{"compound": "an adatom of W on the S face on free-standing monolayer WSSe (Janus 2H)", "method": "DFT-HSE06", "remark": "the same atoms are lower as another defect; such values missed their lab check", "trap level E_t − E_v (+/2+) [eV]": -0.46, "trap depth E_c − E_t (+/2+) [eV]": 2.70, "(+2/+1) charge transition level relative to the vacuum level [eV]": -6.28, "trap level E_t − E_v (0/+) [eV]": 0.62, "donor ionization energy (0/+) [eV]": 1.62, "(+1/0) charge transition level relative to the vacuum level [eV]": -5.20}
{"compound": "zinc blende gallium arsenide", "space_group": "F-43m, #216", "system": "Mo at an interstitial site (Mo_i)", "method": "DFT-HSE06", "remark": "a lower state may be missing; this method missed its lab check on levels", "zero-phonon line for hole capture in charge state 0 [eV]": 0.83, "structural relaxation energy after a defect of charge 0 captures a hole [eV]": 0.17, "mean phonon energy of the q → q + 1 hole-capture transition with q = 0 [meV]": 25, "lower bound on the Huang–Rhys factor S for hole capture in charge state 0": 7.1, "ΔE_b (classical, nonradiative hole capture, q = 0) [eV]": 0.61, "vertical emission energy for radiative hole capture by the 0 state [eV]": 0.65}
{"compound": "gaseous FeBr2(CO)2⁺", "system": "sextet, cation of: dibromodicarbonyliron", "method": "r2SCAN-D4//ωB97X-D3(BJ)", "remark": "a ground state's spin is unsure", "electronic spin-state splitting E_quartet − E_sextet [eV]": -0.11}
{"compound": "non-crystalline Si3N4 with 4.3 surface NH2 and 4.3 surface NH per square nanometer", "system": "reaction N-H* + HfCp2Me2 → N-Hf(C5H5)Me2* + CpH (HfCp2Me2 = bis(cyclopentadienyl)dimethylhafnium), simulation cell cross-section 1.16 nm²", "method": "ωB97M-V//r2SCAN+rVV10", "remark": "not checked against measurements; its edge-sharing tetrahedra may be unusually reactive; one patch of a glass that a learned potential made; the slab has a lower form", "reaction energy with the products still adsorbed, referenced to the separated reactants [eV]": 0.03, "energy of the separated products relative to the separated reactants [eV]": 0.47, "desorption energy E_des of the gas-phase product [eV]": 0.44}
{"compound": "gaseous AlMe3(NHMe2)", "system": "name: (dimethylamine)trimethylaluminium", "method": "CCSD(T)//ωB97X-D3(BJ)", "remark": "not checked against measurements", "ionization energy without geometry relaxation [eV]": 9.00, "IP_ad [eV]": 7.92}
{"compound": "hydroxylated monoclinic ZrO2(-111) with 4.5 bridging OH nm⁻²", "system": "reaction [C4H10O3P]H* + MoCl5 → [C4H10O3P]MoCl4* + HCl at a full inhibitor layer of butylphosphonic acid (bound by BuPO3H2 + OH* → PC4H10O3* + H2O; 4.5 per nm²), less one molecule per cell,, simulation cell cross-section 1.33 nm²", "method": "HSE06-D3(BJ)//r2SCAN+rVV10", "remark": "not checked against measurements; an unconfirmed saddle; the reference layer relaxed to a lower form", "apparent barrier (transition state vs. separated reactants) [eV]": 0.19, "activation barrier relative to the adsorbed state [eV]": 1.02}
{"compound": "*CH3N(CH2)CH2C(CH2)O → *CH2N(CH2)CH2C(CH2)O + *H over Cu(111)", "method": "rev-vdW-DF2", "remark": "not checked against measurements", "ΔE_rxn (species adsorbed separately) [eV]": 0.67}
{"compound": "AlN(10-10) with one NH2 adsorbed at each top-layer Al site and one H at each top-layer N site", "system": "C atom (in C2H5Al; bonded to 2 H, C and Al) of the adsorbed product of the step N-H* + N-AlEt2* → (N)2AlEt* + C2H6 (earlier: AlEt3 monomer binds at N-H and loses Et as C2H6), at a coverage of 1.08/nm²", "method": "HSE06 ΔSCF on r2SCAN+rVV10 geometries", "remark": "not checked against measurements; the product may have lower forms", "XPS chemical shift of C 1s with respect to C bound to 2 H, C and Al in gaseous triethylaluminium [eV]": -1.40}